Calculated properties

clean Ru(0001), one impact of a neutral 25 eV Cl atom, normal incidence, impact line 0.77 Å from a top Ru atom and 1.30 Å from another Ru atom 2.0 Å below the top, slab at 0 K by r²SCAN molecular dynamics (remark: not checked against measurements; one trajectory, not a mean) → kinetic energy of the scattered Cl 10.03 eV, final-to-initial energy ratio of scattered Cl 40.1 %, off-normal exit angle of the reflected Cl projectile 55 deg, Cl scattering angle on reflection (0 = undeflected) 125 deg